bare Ru(0001) slab, reaction [C5H6O2]H* + Ru(EtCp)(dmpd) → [C5H6O2]Ru(EtCp)* + Hdmpd (Ru(EtCp)(dmpd) = (2,4-dimethylpentadienyl)(ethylcyclopentadienyl)ruthenium) at a full inhibitor layer of acetylacetone (enol) (bound by Hacac → C5H7O2* + ½ H2; 2.5 per nm²), 1.57 nm² cell, gas at 10 Pa | transition-state theory on optB88-vdW//r2SCAN+rVV10 (remark: not checked against measurements; from a constrained structure, not a true saddle; the top may be a constrained point on the way into the layer; with estimated vibrations) | log10 of the net rate per site in s⁻¹, ignoring competing reactions (150 °C) -11.1 | log10 of the net rate per site in s⁻¹, ignoring competing reactions (250 °C) -9.2 | log10 of the net rate per site in s⁻¹, ignoring competing reactions (350 °C) -7.9
bare W(110) slab, reaction Mo(PhEt)2 → C16H19Mo* + H* (by C-H scission; Mo(PhEt)2 = bis(ethylbenzene)molybdenum) at a full inhibitor layer of acetylacetone (enol) (bound by Hacac → C5H7O2* + ½ H2; 2.7 per nm²), less one molecule per cell,, 1.48 nm² cell | optB88-vdW//r2SCAN+rVV10 (remark: not checked against measurements) | transition-state energy (relative to the separated reactants) -0.74 eV | activation barrier (from the adsorbed state) 0.07 eV | shift of the transition-state energy by the inhibitor (inhibited less uninhibited surface, each at its best site) 2.15 eV | reaction energy (from the separated reactants to the adsorbed products) -1.81 eV
polar o-ZrO₂ with 12.5% of the cations replaced by Ce, (111) film at -2% biaxial strain, one quasi-random Zr28Ce4O64 cell | r2SCAN+rVV10 | volume per cation site 34.16 Å³ | mean polar displacement of the anions from their fluorite sites 0.269 Å | mean in-plane stress (positive if tensile) -7.2 GPa
Co(CO)₃(NO) on hydroxylated anatase TiO₂(001) with 4.7 terminal OH per nm², coverage 0.78 per nm², intact | rev-vdW-DF2//r2SCAN+rVV10 (remark: not checked against measurements; the real surface's reconstruction is left out) | adsorption energy (negative if bound) -0.44 eV
the gas-phase abstraction MoO2I2 + CH3 → MoO2I + CH3I | r2SCAN-D4//ωB97X-D3(BJ) (remark: the same calculation in ωB97M-V missed its lab check on activation energies; the saddle lies below the separated products; part of the path wasn't followed, so the barrier may be higher) | transition-state enthalpy at 298 K (relative to the separated reactants, doublet path) 11.1 kJ/mol
Si (silicon), Ga–C defect pair (Ga(Si)–Cᵢ), net spin 1 μB at charge 0 and 0 μB at charge -1, in a metastable form at charge 0 | DD-r2SCAN | mass-weighted displacement ΔQ between the charge states (0/-1) 1.02 amu^½ Å | largest displacement of an atom between the charge states (0/-1) 0.12 Å
OH-covered Cu₂O(100) (5.6 bridging OH per nm²), a model for native Cu oxide, reaction MoCp2H2 → MoH(C5H5)2* + H* (MoCp2H2 = bis(cyclopentadienyl)dihydridomolybdenum), 1.43 nm² cell, gas at 10 Pa | transition-state theory on HSE06-D3(BJ)//r2SCAN+rVV10 (remark: r2SCAN+rVV10 missed its lab check on sticking probabilities; a lower path may exist) | Arrhenius activation energy of the reaction from the adsorbed state (250 °C) 2.11 eV | log10 of the rate constant of the reaction from the adsorbed state in s⁻¹ (250 °C) -8.0 | log10 of the reverse rate constant in s⁻¹ (250 °C) -3.4 | log10 of the forward rate per site in s⁻¹, ignoring the reverse reaction (250 °C) -10.6
the reaction CH2NH* → CH2N* + H* on Al-terminated γ-TiAl(110) | harmonic transition-state theory on RPBE//rev-vdW-DF2 | log10 of the forward rate constant in s⁻¹ (200 °C) 10.0 | log10 of the forward rate constant in s⁻¹ (300 °C) 10.6 | log10 of the forward rate constant in s⁻¹ (400 °C) 11.1 | log10 of the backward rate constant in s⁻¹ (300 °C, per site at unit coverages) 0.6 | log10 of the reaction probability per collision from the gas (300 °C) -1.4
splitting of surface-bound Mo(N(CH₃)₂)4 into the adsorbates Mo(CH₃NCH₂)(N(CH₃)₂)3 and H on the (110) face of molybdenum carrying 24.0 preadsorbed boron atoms per nm², 1.75 nm² cell | harmonic transition-state theory on r2SCAN+rVV10//rev-vdW-DF2 (remark: the same calculation in rev-vdW-DF2 missed its lab check on clean surfaces' barriers; the search may have missed a lower arrangement of the layer) | log10 of the forward rate constant in s⁻¹ (200 °C) 4.5 | log10 of the forward rate constant in s⁻¹ (300 °C) 6.1 | log10 of the forward rate constant in s⁻¹ (400 °C) 7.1 | log10 of the backward rate constant in s⁻¹ (300 °C, per site at unit coverages) -2.8 | log10 of the reaction probability per collision from the gas (300 °C) 0.0
monoclinic zirconia in P2₁/c, H interstitial (Hᵢ), charge +1, no free-carrier scattering, 1e20 defects/cm³, axes a < b < c | r2SCAN + T-matrix and Boltzmann transport (remark: this method missed its lab check on dopants that give free carriers; the defect's scattering is probably a little low; the host's anharmonic force constants fit less well than usual) | lattice thermal conductivity at 300 K (along a) 10.2 W/(m K) | lattice thermal conductivity at 300 K (along b) 11.9 W/(m K) | lattice thermal conductivity at 300 K (perpendicular to a and b) 9.03 W/(m K)
AlN (0001) face bearing NH₃ on one in four first-layer Al atoms and NH₂ on all the others, etch step *Al + *NH2 + HCl(g) + H2O(g) → *Al-Cl + H2O(g) + NH3(g) (HCl turning NH2 into NH3, with H2O as the proton's relay), 1.00 nm² cell | transition-state theory on ωB97M-V//r2SCAN+rVV10 (remark: not checked against measurements; the polar slab has an unscreened field) | log10 of the rate constant of crossing the barrier in s⁻¹ (from an intermediate, 25 °C) -8.4 | log10 of the rate constant of crossing the barrier in s⁻¹ (from an intermediate, 250 °C) 1.1 | log10 of the rate constant of crossing the barrier in s⁻¹ (from an intermediate, 600 °C) 6.2
the gas-phase dissociative ionization e⁻ + ReO2(OH) → ReO2⁺ + OH + 2 e⁻ | CCSD(T)//ωB97X-D3(BJ) (remark: not checked against measurements; some of this molecule's thresholds have a large triples correction; a ground state's spin is unsure) | thermochemical threshold energy at 0 K 14.40 eV